the reactant complex of the gas-phase reaction Hf(CH3O)3Cp + SiH3NHSiH3 → Hf(N(SiH3)2)(CH3O)2Cp + CH3OH, singlet; second reactant: a molecular model of an imide bridge; surface modeled: silicon nitride by r2SCAN-D4//ωB97X-D3(BJ) (remark: not checked against measurements) -> enthalpy at 298 K relative to the separated reactants -32.1 kJ/mol
intermediate in the homogeneous gas-phase conversion of NbBr5 and N2H4 into Nb(NH2NH)Br4 and HBr via protolysis, singlet spin state, no reacting bonds other than H–N (old) and Nb–N (new) by ωB97M-V//ωB97X-D3(BJ) (remark: not checked against measurements) -> enthalpy at 298 K relative to the separated reactants -43.4 kJ/mol
the reactant complex of the gas-phase ligand exchange Ir(CH2CHCH2)(CO)3 + BH3 → IrH(CO)3 + BH2CH2CHCH2, singlet by ωB97M-V//ωB97X-D3(BJ) (remark: not checked against measurements) -> enthalpy at 298 K relative to the separated reactants -50.3 kJ/mol
the product complex of the gas-phase protolysis RhCl3 + HI → RhCl2I + HCl, singlet by PW6B95-D3(BJ)//ωB97X-D3(BJ) (remark: not checked against measurements; a ground state's spin is unsure) -> enthalpy at 298 K relative to the separated reactants -102.4 kJ/mol